First-principles data

Crystal	Symmetry	System	Theory	Remark	Formation energy [eV per atom]
strontium calcium hafnium oxide Sr₂CaHf₂O₇	I4mm	-	r2SCAN	doubtful: it includes the strain energy of another functional's geometry	-3.58
intermetallic Fe₂CoPtNi₄	Pmmm	-	PW91	doubtful: it includes the strain energy of another functional's geometry	-0.12
HfMoSe4	P-4m2	-	PW91	doubtful: it includes the strain energy of another functional's geometry	-0.51
tantalum bromide Ta₂Br	C2/m	-	r²SCAN+SOC	doubtful: it includes the strain energy of another functional's geometry	0.12
cobalt phosphide CoP₄	Immm	-	PBE+D3(BJ)	-	-0.01
tantalum niobium carbide Ta₂NbC₃	Immm	-	MACE-MPA-0 (machine-learned potential)	-	-0.61
GeSb₂Se₄	-	two-dimensional crystal	PBE+D2	doubtful: it includes the strain energy of another functional's geometry	-0.19
Se₅S	C2	-	MACE-MPA-0+D3(BJ) (machine-learned potential)	doubtful: it relaxed to a cell whose proportions differ from the given one's by over 8%	0.00
tin palladium sulfide SnPdS₂	Imma	-	SevenNet-0 (machine-learned potential)	-	-0.40
ordered WS₀.₅Se₁.₅	P6̄m2	-	LDA	doubtful: it includes the strain energy of another functional's geometry	-0.71
zinc indium selenide ZnIn₂Se₄	Fd3̄m	-	r2SCAN	-	-0.71
ordered WSe₁.₂₅Te₀.₇₅	Cm	-	MACE-MPA-0+D3(BJ) (machine-learned potential)	-	-0.40